First-principles data

HfO2 [P42/nmc] was studied in AM05 (remark: doubtful: the result may have an error that comes from the set-up or the analysis), where its average electron effective mass equals 0.80 m_0.
pyrite-type RuS₂ [Pa-3] was studied in DFT-PBEsol, where its density equals 6.306 g/cc, its average nearest-neighbor distance ⟨d_NN⟩ equals 2.245 Å, its a equals 5.583 Å and its average distance from the Ru site to its 6 nearest neighbors equals 2.336 Å. Experimentally, RuS2 (Pa-3) has a density of 6.248 g/cm³ (pyrite, 298 K, X-ray diffraction) and a = 5.58 Å (pyrite).
monoclinic Co₂O₄PdPt [P2/m] was studied in PET-MAD-S 1.6 (machine-learned potential), where its K_0 equals 240 GPa.
Within PBE+D3(BJ), TaReS2Se2 [P3m1] is found to have a magnetic moment per atom of 0.04 μB/atom.